gaseous SnMe2(NH2)2, name: diamidodimethyltin by binary-encounter-Bethe (BEB) theory on Hartree-Fock orbitals with an ωB97M-V threshold (remark: not checked against measurements) -> Maxwellian electron-impact ionization rate coefficient at Te = 2 eV 4.1e-16 m³/s, Maxwellian electron-impact ionization rate coefficient at Te = 3 eV 3.1e-15 m³/s, Maxwellian electron-impact ionization rate coefficient at Te = 5 eV 2e-14 m³/s, Maxwellian electron-impact ionization rate coefficient at Te = 10 eV 1e-13 m³/s
OH* + * → H* + O* on Rh(211), with * a surface site by optB88-vdW//rev-vdW-DF2 (remark: the same calculation in rev-vdW-DF2 missed its lab check) -> transition-state energy relative to the adsorbed reactant 1.01 eV
amorphous porous organosilicate (SiCOH) with a 2:3 molar ratio of methyl groups to silicon (Si27C18O45H54 structural model), one CO molecule, guest in the most stable position of one cell, its centre 3.03 Å from the nearest atom of the empty glass, nearest guest–host pair O–H at 2.77 Å by r²SCAN+rVV10 (remark: not checked against measurements; the glass is a bond-switching model) -> insertion energy (from the gas phase, negative when bound) -0.28 eV, ZPE correction to the solution energy 0.02 eV
Cu_4 adsorbed on TMS-functionalized α-cristobalite SiO2(101) (2.4 O-TMS and 2.4 OH groups per nm²), most stable configuration found, no reaction with the surface by r²SCAN+rVV10 (remark: this method missed its lab check; an atom lies within the surface; may include a change of the surface itself; includes the cost of raising sunken adatoms to the surface) -> energy released per atom when isolated adatoms aggregate into the cluster (positive if exothermic) 1.48 eV, adatom detachment energy (one atom, final state an isolated adatom) 2.24 eV
bare W(110), reaction F* + BF2* → BF3 (ligand's removal by a reducing agent's fragment; following BF3 → BF2* + F*; the grafted B is bonded to two W of the surface), 1.13 nm² cell by RPBE//r²SCAN+rVV10 (remark: not checked against measurements) -> reaction energy ΔEr to the isolated products -0.20 eV, energy change of reaction up to the adsorbed products -0.07 eV, energy needed to release the adsorbed product into the gas phase -0.14 eV
the gas-phase dissociative ionization e⁻ + ZrCl4(PH3) → ZrCl3(PH3) + Cl⁺ + 2 e⁻ by ωB97M-V//ωB97X-D3(BJ) (remark: not checked against measurements) -> thermodynamic threshold (T = 0 K) 17.65 eV
a-In–Ga–Zn–O with cation ratio In:Ga:Zn = 1:1:4, Zn atom (neighbours O at 1.94, 1.95, 1.96 and 2.01 Å; nearest metal Zn at 2.95 Å), defect-free, melt-quenched sample 2 by r²SCAN ΔSCF (remark: not checked against measurements; a learned potential made the glass) -> core-electron binding energy shift ΔCEBE of Zn 2p from the Zn mean in the defect-free film -0.16 eV
brookite TiO2 with 2 Al for Ti and 2 F for O in 8 formula units, lowest arrangement found, stress-free by PBEsol (remark: the same calculation in r2SCAN+rVV10 missed its lab check; these methods wrongly put other TiO2 phases below rutile; the brookite cell's phonons weren't tested) -> total-energy difference (this phase minus rutile) -16.0 meV per formula unit